Computed values

| formula | space group | system | theory | remark | result | expt. |
|---|---|---|---|---|---|---|
| tetragonal BaY2Mg2C3 | P4mm, No. 99 | - | r2SCAN meta-GGA | the magnetic order is undecided | maximum atomic magnetic moment μ_max 0.08 μ_B; μ0M 0.01 T; spin polarization ratio at the Fermi energy (absolute value) 5 % | - |
| (110)-oriented tetragonal silica surface | I-42d, No. 122 | - | r2SCAN meta-GGA | - | surface energy σ 1.61 J/m² | SiO2 (amorphous): mean surface energy 0.26 J/m² (296 K, total surface energy (enthalpy), heat of solution) |
| orthorhombic NaSrAuHgAs2 | Pmma, No. 51 | start: HSE06 | G0W0@HSE06 with spin-orbit coupling | - | energy margin of the topological classification (G0W0) 0.51 eV; signed inversion gap at the G0W0 level (negative when bands are inverted) -0.51 eV; lasting inversion energy from one-shot GW -0.51 eV | - |
| hexagonal Mn2GaC | P6_3/mmc, No. 194 | - | r2SCAN meta-GGA | - | E_form -0.16 eV/atom | - |
| triclinic Ag2CuSbO4 | P1, No. 1 | - | r2SCAN+rVV10 | - | average volume per atom 13.3 Å3/atom | - |
| rhombohedral Ba5Pb2Te4 | R-3m, No. 166 | - | optB86b-vdW | - | crystallographic density Dx 5.89 g cm⁻³; energy relative to competing phases 36 meV/atom; density of states at the Fermi level 0.04 per eV per atom | - |
| orthorhombic YMnC2 | Amm2, No. 38 | - | DFT (PBEsol) | - | shear modulus 88 GPa; Young's modulus 224 GPa | - |
| (10-10)-oriented hexagonal Fe3In2GaO9 surface | P6_3/mcm, No. 193 | - | r2SCAN+U | - | surface energy σ 1.29 J/m² | - |
| orthorhombic Ca3MnC | Pmmm, No. 47 | - | r2SCAN meta-GGA | - | shear modulus 23 GPa; Young's modulus 55 GPa | - |
| triclinic BiRuO5 | P-1, No. 2 | - | r2SCAN+rVV10 | - | E_form -0.96 eV/atom | - |
| (210)-oriented orthorhombic Co2Rh surface | Pnma, No. 62 | - | DFT (PBEsol) | - | work function 5.07 eV | - |
| orthorhombic PbHg2F6 | Immm, No. 71 | - | r2SCAN meta-GGA | - | crystallographic density Dx 8.81 g cm⁻³; energy relative to competing phases 1 meV/atom; cohesive energy per atom 2.93 eV/atom | - |
| NbRe2Rh5 | Pmmn | (011) surface | r2SCAN meta-GGA | - | work function 4.81 eV | - |
| monoclinic chlorine monofluoride | P2_1/c, No. 14 | - | rev-vdW-DF2 | - | average volume per atom 18.7 Å3/atom | - |
| triclinic BiTa2S7 | P-1, No. 2 | - | r2SCAN+rVV10 | - | average volume per atom 20.4 Å3/atom | - |
| rhombohedral PtCrO2 | R-3m, No. 166 | - | r2SCAN+U | - | net magnetization 0.00 μ_B/atom | - |
| monoclinic Ga3Te2 | C2/m, No. 12 | - | r2SCAN+rVV10 | - | net magnetization 0.00 μ_B/atom | - |
| trigonal MgSb2Te4 | P-3m1, No. 164 | - | HSE06 hybrid DFT | - | calculated band-gap energy 0.78 eV | - |
| FeBe2B2 | C2/m | - | r2SCAN meta-GGA | - | crystallographic density Dx 3.88 g cm⁻³; cohesive energy per atom 4.90 eV/atom; density of states at the Fermi level 0.231 per eV per atom | - |
| PNF2 | Cmc21 | - | AFQMC on cohesion (against r2SCAN+rVV10) | - | AFQMC correction to the cohesive energy -0.11 eV/atom | - |
| rhombohedral MgTi3O6 | R3, No. 146 | - | r2SCAN meta-GGA | - | maximum atomic magnetic moment μ_max 0.50 μ_B; μ0M 0.23 T; spin polarization ratio at the Fermi energy (absolute value) 100 %; energy of the lowest non-ferromagnetic order relative to the ferromagnetic state 16 meV per magnetic atom | - |
| monoclinic CuNiHfO4 | Pc, No. 7 | - | r2SCAN+U | - | maximum atomic magnetic moment μ_max 1.65 μ_B | - |
| (101)-oriented orthorhombic cobalt(II) bromide surface | Pnnm, No. 58 | - | r2SCAN+rVV10 | - | surface energy σ 0.28 J/m² | - |
| Mg3Rh2Sb4 | P-3m1 | - | r2SCAN+rVV10 | - | net magnetization 0.00 μ_B/atom | - |